{"formula": "α-cristobalite SiO2(101) surface with 4.9 single silanol groups per nm²", "case": "band of the O-H stretch of weakly hydrogen-bonded OH bonded to Si (the higher in wavenumber of 2 such; 2 modes per cell) at the reacting site before the step O-H* + Ru(EtCp)(dmpd) → O-Ru(EtCp)* + Hdmpd (dmpd = 2,4-dimethylpentadienyl), cell covering 1.6 square nanometres", "xc": "rev-vdW-DF2", "remark": "not checked against measurements", "absolute IR intensity A per cell (E-field perpendicular to the surface) [km/mol]": 6.0}
{"formula": "β-phase Si3N4 (0001) surface with areal densities of 6.0 NH2/nm² and 6.0 NH/nm²", "case": "band of the Si-N stretch of NH bonded to Ru and Si (one mode per cell) at the reacting site after the step N-H* + RuCp2 → N-Ru(C5H5)* + CpH, cell covering 1.5 square nanometres", "xc": "r²SCAN+rVV10", "remark": "not checked against measurements; the product may have lower forms", "absolute IR intensity A per cell (E-field perpendicular to the surface) [km/mol]": 46}
{"formula": "(001) face of silicon (2×1 structure, rest of the surface covered with H)", "case": "band of the symmetric Si-H stretch of SiH2 bonded to two Si (one mode per cell) at the reacting site after the step Si2H6(g) → Si2H5* + H* (at the two atoms of one dimer (bare Si and bare Si)), cell covering 2.4 square nanometres", "xc": "r²SCAN+rVV10", "remark": "not checked against measurements; the product may have lower forms", "absolute IR intensity A per cell (E-field perpendicular to the surface) [km/mol]": 1.6}
{"formula": "Ir(111), with a quarter layer of O in fcc hollows (2×2)", "case": "band of the skeletal bend at CH bonded to two C and Ru (mixed with the bend of CH bonded to two C and Ru; skeletal bend at Ru bonded to 10 C; the higher in wavenumber of 2 such; one mode per cell) at the reacting site after the step RuCp2 → C10H9Ru* + H* (RuCp2 dissociates at a C-H bond of a ring), 1.0 nm² cell", "xc": "GGA-PBEsol", "remark": "not checked against measurements; the product may have lower forms", "absolute IR intensity A per cell (E-field perpendicular to the surface) [km/mol]": 0.6}